DFT results

Task: estimate the r²SCAN result for Ho1 N3 Y2 (space group P-3m1).
Answer: dNN(Ho–N) 2.43 angstrom and dNN(Y–N) 2.44 angstrom

Q: What does r2SCAN+U give for Ba3 Mo2 O18 P4 (space group P-1)?
A: The magnetic moment is 0.1 Bohr magnetons per atom.